When a Si atom (bonded to 1 F at 1.59 Å, 1 O at 1.62 Å and 2 Si at 2.32 to 2.33 Å; bonded to the added F; 1.3 Å into the Si from the interface) at a Si dangling bond (backed by two Si and one O) with added F (charge 0; 0.7 Å into the Si from the interface) in a stack of SiO2 on (001) silicon is calculated with HSE06 hybrid DFT (remark: one small model of the interface), the IAO partial charge on Si in the ground state is 1.15 e.